orthorhombic hafnium oxide (No. 29), Ta replacing Hf paired with La replacing Hf | PBE0 (remark: some electrons of La_Hf–Ta_Hf(-6) may be the host's own; La_Hf–Ta_Hf(-6) may not be converged; some electrons of Ta_Hf(-5) may be the host's own; Ta_Hf(-5) may not be converged) | pairing energy (La_Hf′ + Ta_Hf′′′′′ → (La_Hf-Ta_Hf)′′′′′′, positive if bound): -0.27 eV
alpha-hafnium tungstate, interstitial H atom | r2SCAN with HSE06 band edges | emission FWHM at 300 K for hole capture in charge state 0: 0.69 eV